PdTeI in P4₂/mmc / DFT-r2SCAN / a-axis resistivity at room temperature 350 μΩ-cm / resistivity ρc at room temperature 26 μΩ-cm